Compound & Symmetry & Case & Theory & ΔE$_{sub}$ [eV] \\
\hline
Mg$_5$RhAg & P4/mmm & palladium dopant on a rhodium site, 1 out of 4 & SevenNet-l3i5 (machine-learned potential) & -0.3 \\